First-principles data

| Formula | Space group | System | Functional | Result |
|---|---|---|---|---|
| zirconium triselenide (ZrSe₃) | P2₁/m, No. 11 | neutral Seᵢ, 32-atom simulation cell | DFT-LDA | electronic DOS in a window of about ±0.4 eV centered on the Fermi energy 0.167 states/eV per atom |
| MoWTaP₃ | P3m1, No. 156 | C_{P} (next to 3 Ta and 3 W), 1-in-12 replacement | DFT (PBEsol) | electronic DOS in a window of about ±0.4 eV centered on the Fermi energy 0.392 states/eV per atom |
| W₂NbCN₂ | P3m1, No. 156 | Ti_{Nb}, 1-in-4 replacement | DFT (PBE) | electronic DOS in a window of about ±0.4 eV centered on the Fermi energy 0.243 states/eV per atom |
| Ti₂ZrN₃ | P3̄m1, No. 164 | - | r2SCAN meta-GGA | electronic DOS in a window of about ±0.4 eV centered on the Fermi energy 0.379 states/eV per atom |
| HfTi₂CN₂ | I4/mmm, No. 139 | vanadium-for-Ti substitution, 1-in-10 replacement | DFT (PBE) | electronic DOS in a window of about ±0.4 eV centered on the Fermi energy 0.374 states/eV per atom; spin polarization ratio near the Fermi energy 2.38 %; net spin magnetization integrated over the cell 0.810 μB; largest on-site spin moment 0.860 μB |
| HfZrTaSe6 | - | Bi substituting for Se (next to 2 Ta and 1 Zr) in a sheet, 1 in 18 | DFT (PBE) | electronic DOS in a window of about ±0.4 eV centered on the Fermi energy 0.335 states/eV per atom |
| Zn₃Sc | P6₃/mmc, No. 194 | Hf_{Sc}, 16.7% Hf doping | DFT (PBEsol) | electronic DOS in a window of about ±0.4 eV centered on the Fermi energy 0.467 states/eV per atom |
| MoTiC | P3m1, No. 156 | neutral Va_{Mo}, 27-atom simulation cell | DFT (PBE) | electronic DOS in a window of about ±0.4 eV centered on the Fermi energy 0.624 states/eV per atom |